[RPBE] AlB2-type ScB2 [P6/mmm, no. 191]: density of states within about 0.2 eV of the Fermi level = 0.302 states/eV per atom, mean Fermi velocity = 6.048 10⁵ m/s